DFT results

Na_Al in aluminum antimonide (q = -2) was studied in PBEsol (remark: rough, as an atom is too loosely held to be harmonic), where its stretching force constant between Na and Sb (the 4 nearest Sb) equals 3.3 eV/Å².